CaLa2S3F2 [No. 129] by HSE06 → calculated least direct gap 2.23 eV
GeO2, doped with 10^15.2 cm⁻³ Ga, grown at 800 °C with anion share 1 and 10^−1 bar of hydrogen, annealed at 750 °C by VASP (PBEsol) (remark: hydrogen from H2 or its compound with the anion, whichever gives it the lower chemical potential) → Fermi level at 300 K 0.263 eV, acceptor level 0.112 eV, supersaturation -1.71 eV
(201)-oriented Sr2Pd6Sb surface [No. 12] by r2SCAN → surface energy 1.03 J/m²
CuMoO4 [No. 82] by r2SCAN+U → magnetic moment 0.17 μB per atom
CsThAu4 [No. 191] by r2SCAN → volume 29.2 Å³ per atom
CsTaO3 [No. 148] by HSE06 → calculated band gap 5.78 eV
Si: the Si(001) surface with 1 Ge and 2 Si added, structure 6ba5b3 by r2SCAN → energy from the start -1.29 eV
SrTaSbO6 [P312] by PBE → calculated band gap 2.88 eV
(100)-oriented DyThAsS2 surface [No. 62] by r2SCAN → surface energy 1.28 J/m²
ZrTi2Si [No. 82] by r2SCAN → calculated band gap 0.00 eV
(110)-oriented Th2RhC2 surface [No. 139] by r2SCAN → work function 3.21 eV
ScAuSi [No. 187] by r2SCAN → magnetic moment 0.00 μB per atom
LiBaSb [No. 194] by r2SCAN+rVV10 → density 4.66 g/cm³, energy above competing phases -69 meV/atom, cohesive energy 3.36 eV/atom
WS2: monolayer WS2 with 3 S removed, structure 021dd7 by our DFT code (PBEsol) → energy from the start -0.33 eV
H–Si5–H film strained by +1.5% at a 2D hole density of 2.4×10¹³ cm⁻² by our DFT code (LDA, charged gate) → Stark shift of the gap -47 meV, gate voltage -2.32 V, capacitance-equivalent thickness 1.73 nm
Li3Sr4PdP2 [No. 160] by r2SCAN → density 3.36 g/cm³, energy above competing phases 41 meV/atom, cohesive energy 3.07 eV/atom, states at Fermi level 0.23 per eV per atom
Au grown on +2%-strained Pd(100) at 325 K and a deposition rate of 0.001 ML/s by PBE hop and exchange barriers with kinetic Monte Carlo → atoms swapped into the seed 0.4 %
La2CeO5 [No. 166] by r2SCAN → formation energy -3.69 eV per atom
Ca6WH12 [No. 148] by HSE06 → calculated band gap 1.08 eV
Ba2MnNbO6 [No. 139] by r2SCAN → magnetic moment 0.00 μB per atom
BaNiTeO6 [P312] by HSE06 → calculated least direct gap 3.19 eV
Th3Pt4Cu4 [Immm], (011) surface by r2SCAN (remark: on (011), nearest to Pt and Th) → energy of CH4's fragments side by side in r2SCAN 0.17 eV
CdCl2-type CdBr2 [No. 166] by r2SCAN+rVV10 → formation energy -1.05 eV per atom; vs expt.: formation enthalpy = -317.2 kJ/mol, or -1.0957 eV/atom (298 K)
Cu2O with Li impurities at 10^17 cm⁻³, grown at 688 °C under conditions corresponding to 1 on a scale from anion-poor (0) to anion-rich (1) by VASP (PBEsol with hybrid band edges) → acceptor level 0.145 eV, supersaturation -0.667 eV
SrCaNi4 [R-3m] by r2SCAN → density 6.34 g/cm³, energy above competing phases 81 meV/atom, cohesive energy 3.76 eV/atom, states at Fermi level 0.78 per eV per atom
Ca4S3F2 [R-3m] by HSE06 → calculated least direct gap 4.71 eV
SrPuN2 [R-3m] by r2SCAN → formation energy -1.33 eV per atom
K2TaSbO6 [No. 225] by r2SCAN → magnetic moment 0.00 μB per atom
Cd-doped InP (1×10¹³ cm⁻³) under +0.6% strain by VASP (r2SCAN) → binding energy 42.1 meV, rms radius 2.42 nm, freeze-out temperature 49.0 K
ZnNiSb2F16 [No. 2] by HSE06 → calculated least direct gap 3.11 eV
B2 NiGa [No. 221], element: Ni, temperature: 1200, vacancies: 2 by PET-MAD, by classical dynamics (remark: an upper limit) → log10 of Ni's tracer diffusion coefficient (or its upper limit) at 1200 K with 2% of its sites empty, in dynamics under a universal potential -8.44 cm²/s
monoclinic Li2CO3 by rev-vdW-DF2 → density 2.09 g/cm³, energy above competing phases -225 meV/atom; vs expt.: density = 2.11 g/cm³ (monoclinic)